DFT results

We ran DFT (r2SCAN) on an orthorhombic CrCoP(010) slab (Pnma, orthorhombic) (5.2 Å film) and found that its net magnetization is 1.1 Bohr magnetons per atom.
We ran DFT (r2SCAN) on an orthorhombic gallium arsenate(110) slab (C222<sub>1</sub>, orthorhombic) (10.0 Å film) and found that its CBM depth below vacuum is 4.7 eV.